crystal; space group; system; theory; magnetization M [μ_B/atom]
monoclinic VNbO4 (vanadium niobium oxide); Pc, monoclinic; (001) plane strained biaxially by +0.8%; r2SCAN; 0.33